Relaxed structures from a DFT study of an ordered alloy with Al on 1 of 16 W sites in W (Im-3m); neutral W15Al cell of symmetry Pm-3m, in tension along [100]

They can include metastable forms, forms that only their symmetry keeps from distorting, and reference structures, such as a clean host or a free molecule. Many lattices were held, and may come from another functional.

The crystal with its guest (W15Al), relaxed in r2SCAN with the lattice free:
{"group": "Pm-3m", "cell": {"a": 6.319}, "sites": [["Al", "1a", 0, 0, 0], ["W", "1b", 0.5, 0.5, 0.5], ["W", "3c", 0, 0.5, 0.5], ["W", "3d", 0, 0, 0.5], ["W", "8g", 0.2514, 0.2514, 0.2514]]}

The crystal with its guest (W15Al), relaxed in r2SCAN with its tensile strain held at 1% and its other strains free:
{"group": "P4/mmm", "cell": {"a": 6.301, "c": 6.382}, "sites": [["Al", "1a", 0, 0, 0], ["W", "1b", 0, 0, 0.5], ["W", "1c", 0.5, 0.5, 0], ["W", "1d", 0.5, 0.5, 0.5], ["W", "2e", 0, 0.5, 0.5], ["W", "2f", 0, 0.5, 0], ["W", "8r", 0.2514, 0.2514, 0.2515]]}

The crystal with its guest (W15Al), relaxed in r2SCAN with its tensile strain held at 2.5% and its other strains free:
{"group": "P4/mmm", "cell": {"a": 6.275, "c": 6.477}, "sites": [["Al", "1a", 0, 0, 0], ["W", "1b", 0, 0, 0.5], ["W", "1c", 0.5, 0.5, 0], ["W", "1d", 0.5, 0.5, 0.5], ["W", "2e", 0, 0.5, 0.5], ["W", "2f", 0, 0.5, 0], ["W", "8r", 0.2514, 0.2514, 0.2518]]}

The crystal with its guest (W15Al), relaxed in r2SCAN with its tensile strain held at 5% and its other strains free:
{"group": "P4/mmm", "cell": {"a": 6.232, "c": 6.635}, "sites": [["Al", "1a", 0, 0, 0], ["W", "1b", 0, 0, 0.5], ["W", "1c", 0.5, 0.5, 0], ["W", "1d", 0.5, 0.5, 0.5], ["W", "2e", 0, 0.5, 0.5], ["W", "2f", 0, 0.5, 0], ["W", "8r", 0.2512, 0.2512, 0.2521]]}

The crystal with its guest (W15Al), relaxed in r2SCAN with its tensile strain held at 7.5% and its other strains free:
{"group": "P4/mmm", "cell": {"a": 6.186, "c": 6.793}, "sites": [["Al", "1a", 0, 0, 0], ["W", "1b", 0, 0, 0.5], ["W", "1c", 0.5, 0.5, 0], ["W", "1d", 0.5, 0.5, 0.5], ["W", "2e", 0, 0.5, 0.5], ["W", "2f", 0, 0.5, 0], ["W", "8r", 0.251, 0.251, 0.2527]]}

The crystal with its guest (W15Al), relaxed in r2SCAN with its tensile strain held at 10% and its other strains free:
{"group": "P4/mmm", "cell": {"a": 6.136, "c": 6.951}, "sites": [["Al", "1a", 0, 0, 0], ["W", "1b", 0, 0, 0.5], ["W", "1c", 0.5, 0.5, 0], ["W", "1d", 0.5, 0.5, 0.5], ["W", "2e", 0, 0.5, 0.5], ["W", "2f", 0, 0.5, 0], ["W", "8r", 0.2506, 0.2506, 0.2532]]}

The crystal with its guest (W15Al), relaxed in r2SCAN with its tensile strain held at 12.5% and its other strains free:
{"group": "P4/mmm", "cell": {"a": 6.084, "c": 7.109}, "sites": [["Al", "1a", 0, 0, 0], ["W", "1b", 0, 0, 0.5], ["W", "1c", 0.5, 0.5, 0], ["W", "1d", 0.5, 0.5, 0.5], ["W", "2e", 0, 0.5, 0.5], ["W", "2f", 0, 0.5, 0], ["W", "8r", 0.2503, 0.2503, 0.2534]]}

The crystal with its guest (W15Al), relaxed in r2SCAN with its tensile strain held at 17.5% and its other strains free:
{"group": "P4/mmm", "cell": {"a": 5.966, "c": 7.425}, "sites": [["Al", "1a", 0, 0, 0], ["W", "1b", 0, 0, 0.5], ["W", "1c", 0.5, 0.5, 0], ["W", "1d", 0.5, 0.5, 0.5], ["W", "2e", 0, 0.5, 0.5], ["W", "2f", 0, 0.5, 0], ["W", "8r", 0.2499, 0.2499, 0.2515]]}

The crystal with its guest (W15Al), relaxed in r2SCAN with its tensile strain held at 15% and its other strains free:
{"group": "P4/mmm", "cell": {"a": 6.027, "c": 7.267}, "sites": [["Al", "1a", 0, 0, 0], ["W", "1b", 0, 0, 0.5], ["W", "1c", 0.5, 0.5, 0], ["W", "1d", 0.5, 0.5, 0.5], ["W", "2e", 0, 0.5, 0.5], ["W", "2f", 0, 0.5, 0], ["W", "8r", 0.25, 0.25, 0.2529]]}

The crystal with its guest (W15Al), relaxed in PBEsol with the lattice free:
{"group": "Pm-3m", "cell": {"a": 6.293}, "sites": [["Al", "1a", 0, 0, 0], ["W", "1b", 0.5, 0.5, 0.5], ["W", "3c", 0, 0.5, 0.5], ["W", "3d", 0, 0, 0.5], ["W", "8g", 0.2513, 0.2513, 0.2513]]}

The crystal with its guest (W15Al), relaxed in PBEsol with its tensile strain held at 1% and its other strains free:
{"group": "P4/mmm", "cell": {"a": 6.276, "c": 6.356}, "sites": [["Al", "1a", 0, 0, 0], ["W", "1b", 0, 0, 0.5], ["W", "1c", 0.5, 0.5, 0], ["W", "1d", 0.5, 0.5, 0.5], ["W", "2e", 0, 0.5, 0.5], ["W", "2f", 0, 0.5, 0], ["W", "8r", 0.2513, 0.2513, 0.2515]]}

The crystal with its guest (W15Al), relaxed in PBEsol with its tensile strain held at 2.5% and its other strains free:
{"group": "P4/mmm", "cell": {"a": 6.249, "c": 6.451}, "sites": [["Al", "1a", 0, 0, 0], ["W", "1b", 0, 0, 0.5], ["W", "1c", 0.5, 0.5, 0], ["W", "1d", 0.5, 0.5, 0.5], ["W", "2e", 0, 0.5, 0.5], ["W", "2f", 0, 0.5, 0], ["W", "8r", 0.2513, 0.2513, 0.2517]]}

The crystal with its guest (W15Al), relaxed in PBEsol with its tensile strain held at 5% and its other strains free:
{"group": "P4/mmm", "cell": {"a": 6.204, "c": 6.608}, "sites": [["Al", "1a", 0, 0, 0], ["W", "1b", 0, 0, 0.5], ["W", "1c", 0.5, 0.5, 0], ["W", "1d", 0.5, 0.5, 0.5], ["W", "2e", 0, 0.5, 0.5], ["W", "2f", 0, 0.5, 0], ["W", "8r", 0.2512, 0.2512, 0.2521]]}

The crystal with its guest (W15Al), relaxed in PBEsol with its tensile strain held at 7.5% and its other strains free:
{"group": "P4/mmm", "cell": {"a": 6.158, "c": 6.765}, "sites": [["Al", "1a", 0, 0, 0], ["W", "1b", 0, 0, 0.5], ["W", "1c", 0.5, 0.5, 0], ["W", "1d", 0.5, 0.5, 0.5], ["W", "2e", 0, 0.5, 0.5], ["W", "2f", 0, 0.5, 0], ["W", "8r", 0.2509, 0.2509, 0.2526]]}

The crystal with its guest (W15Al), relaxed in PBEsol with its tensile strain held at 10% and its other strains free:
{"group": "P4/mmm", "cell": {"a": 6.107, "c": 6.923}, "sites": [["Al", "1a", 0, 0, 0], ["W", "1b", 0, 0, 0.5], ["W", "1c", 0.5, 0.5, 0], ["W", "1d", 0.5, 0.5, 0.5], ["W", "2e", 0, 0.5, 0.5], ["W", "2f", 0, 0.5, 0], ["W", "8r", 0.2506, 0.2506, 0.253]]}

The crystal with its guest (W15Al), relaxed in PBEsol with its tensile strain held at 12.5% and its other strains free:
{"group": "P4/mmm", "cell": {"a": 6.052, "c": 7.08}, "sites": [["Al", "1a", 0, 0, 0], ["W", "1b", 0, 0, 0.5], ["W", "1c", 0.5, 0.5, 0], ["W", "1d", 0.5, 0.5, 0.5], ["W", "2e", 0, 0.5, 0.5], ["W", "2f", 0, 0.5, 0], ["W", "8r", 0.2503, 0.2503, 0.253]]}

The crystal with its guest (W15Al), relaxed in PBEsol with its tensile strain held at 15% and its other strains free:
{"group": "P4/mmm", "cell": {"a": 5.995, "c": 7.237}, "sites": [["Al", "1a", 0, 0, 0], ["W", "1b", 0, 0, 0.5], ["W", "1c", 0.5, 0.5, 0], ["W", "1d", 0.5, 0.5, 0.5], ["W", "2e", 0, 0.5, 0.5], ["W", "2f", 0, 0.5, 0], ["W", "8r", 0.25, 0.25, 0.2525]]}

The crystal with its guest (W15Al), relaxed in PBEsol with its tensile strain held at 17.5% and its other strains free:
{"group": "P4/mmm", "cell": {"a": 5.931, "c": 7.395}, "sites": [["Al", "1a", 0, 0, 0], ["W", "1b", 0, 0, 0.5], ["W", "1c", 0.5, 0.5, 0], ["W", "1d", 0.5, 0.5, 0.5], ["W", "2e", 0, 0.5, 0.5], ["W", "2f", 0, 0.5, 0], ["W", "8r", 0.2501, 0.2501, 0.2508]]}

The crystal with its guest (W15Al), relaxed in PBEsol with its tensile strain held at 13.7% and its other strains free:
{"group": "P4/mmm", "cell": {"a": 6.024, "c": 7.156}, "sites": [["Al", "1a", 0, 0, 0], ["W", "1b", 0, 0, 0.5], ["W", "1c", 0.5, 0.5, 0], ["W", "1d", 0.5, 0.5, 0.5], ["W", "2e", 0, 0.5, 0.5], ["W", "2f", 0, 0.5, 0], ["W", "8r", 0.2502, 0.2502, 0.2526]]}

The crystal with its guest (W15Al), relaxed in RPBE with the lattice free:
{"group": "Pm-3m", "cell": {"a": 6.378}, "sites": [["Al", "1a", 0, 0, 0], ["W", "1b", 0.5, 0.5, 0.5], ["W", "3c", 0, 0.5, 0.5], ["W", "3d", 0, 0, 0.5], ["W", "8g", 0.2514, 0.2514, 0.2514]]}

The crystal with its guest (W15Al), relaxed in RPBE with its tensile strain held at 1% and its other strains free:
{"group": "P4/mmm", "cell": {"a": 6.36, "c": 6.442}, "sites": [["Al", "1a", 0, 0, 0], ["W", "1b", 0, 0, 0.5], ["W", "1c", 0.5, 0.5, 0], ["W", "1d", 0.5, 0.5, 0.5], ["W", "2e", 0, 0.5, 0.5], ["W", "2f", 0, 0.5, 0], ["W", "8r", 0.2514, 0.2514, 0.2515]]}

The crystal with its guest (W15Al), relaxed in RPBE with its tensile strain held at 2.5% and its other strains free:
{"group": "P4/mmm", "cell": {"a": 6.333, "c": 6.537}, "sites": [["Al", "1a", 0, 0, 0], ["W", "1b", 0, 0, 0.5], ["W", "1c", 0.5, 0.5, 0], ["W", "1d", 0.5, 0.5, 0.5], ["W", "2e", 0, 0.5, 0.5], ["W", "2f", 0, 0.5, 0], ["W", "8r", 0.2513, 0.2513, 0.2518]]}

The crystal with its guest (W15Al), relaxed in RPBE with its tensile strain held at 5% and its other strains free:
{"group": "P4/mmm", "cell": {"a": 6.288, "c": 6.697}, "sites": [["Al", "1a", 0, 0, 0], ["W", "1b", 0, 0, 0.5], ["W", "1c", 0.5, 0.5, 0], ["W", "1d", 0.5, 0.5, 0.5], ["W", "2e", 0, 0.5, 0.5], ["W", "2f", 0, 0.5, 0], ["W", "8r", 0.2512, 0.2512, 0.2522]]}

The crystal with its guest (W15Al), relaxed in RPBE with its tensile strain held at 7.5% and its other strains free:
{"group": "P4/mmm", "cell": {"a": 6.241, "c": 6.856}, "sites": [["Al", "1a", 0, 0, 0], ["W", "1b", 0, 0, 0.5], ["W", "1c", 0.5, 0.5, 0], ["W", "1d", 0.5, 0.5, 0.5], ["W", "2e", 0, 0.5, 0.5], ["W", "2f", 0, 0.5, 0], ["W", "8r", 0.251, 0.251, 0.2527]]}

The crystal with its guest (W15Al), relaxed in RPBE with its tensile strain held at 10% and its other strains free:
{"group": "P4/mmm", "cell": {"a": 6.19, "c": 7.016}, "sites": [["Al", "1a", 0, 0, 0], ["W", "1b", 0, 0, 0.5], ["W", "1c", 0.5, 0.5, 0], ["W", "1d", 0.5, 0.5, 0.5], ["W", "2e", 0, 0.5, 0.5], ["W", "2f", 0, 0.5, 0], ["W", "8r", 0.2506, 0.2506, 0.2532]]}

The crystal with its guest (W15Al), relaxed in RPBE with its tensile strain held at 12.5% and its other strains free:
{"group": "P4/mmm", "cell": {"a": 6.133, "c": 7.175}, "sites": [["Al", "1a", 0, 0, 0], ["W", "1b", 0, 0, 0.5], ["W", "1c", 0.5, 0.5, 0], ["W", "1d", 0.5, 0.5, 0.5], ["W", "2e", 0, 0.5, 0.5], ["W", "2f", 0, 0.5, 0], ["W", "8r", 0.2502, 0.2502, 0.2533]]}

The crystal with its guest (W15Al), relaxed in RPBE with its tensile strain held at 15% and its other strains free:
{"group": "P4/mmm", "cell": {"a": 6.076, "c": 7.334}, "sites": [["Al", "1a", 0, 0, 0], ["W", "1b", 0, 0, 0.5], ["W", "1c", 0.5, 0.5, 0], ["W", "1d", 0.5, 0.5, 0.5], ["W", "2e", 0, 0.5, 0.5], ["W", "2f", 0, 0.5, 0], ["W", "8r", 0.25, 0.25, 0.2531]]}

The crystal with its guest (W15Al), relaxed in RPBE with its tensile strain held at 17.5% and its other strains free:
{"group": "P4/mmm", "cell": {"a": 6.012, "c": 7.494}, "sites": [["Al", "1a", 0, 0, 0], ["W", "1b", 0, 0, 0.5], ["W", "1c", 0.5, 0.5, 0], ["W", "1d", 0.5, 0.5, 0.5], ["W", "2e", 0, 0.5, 0.5], ["W", "2f", 0, 0.5, 0], ["W", "8r", 0.25, 0.25, 0.2508]]}

The crystal with its guest (W15Al), relaxed in RPBE with its tensile strain held at 16.25% and its other strains free:
{"group": "P4/mmm", "cell": {"a": 6.046, "c": 7.414}, "sites": [["Al", "1a", 0, 0, 0], ["W", "1b", 0, 0, 0.5], ["W", "1c", 0.5, 0.5, 0], ["W", "1d", 0.5, 0.5, 0.5], ["W", "2e", 0, 0.5, 0.5], ["W", "2f", 0, 0.5, 0], ["W", "8r", 0.2499, 0.2499, 0.2525]]}

The crystal with its guest (W15Al), relaxed in RPBE with its tensile strain held at 13.93% and its other strains free:
{"group": "P4/mmm", "cell": {"a": 6.101, "c": 7.266}, "sites": [["Al", "1a", 0, 0, 0], ["W", "1b", 0, 0, 0.5], ["W", "1c", 0.5, 0.5, 0], ["W", "1d", 0.5, 0.5, 0.5], ["W", "2e", 0, 0.5, 0.5], ["W", "2f", 0, 0.5, 0], ["W", "8r", 0.2501, 0.2501, 0.253]]}
